Simulation summary

The (010) surface plane of monoclinic RbCo3O6 (C2/m) (thickness t = 8.4 Å) was studied in hybrid DFT (HSE06), where its net magnetization equals 0.40 μB/atom.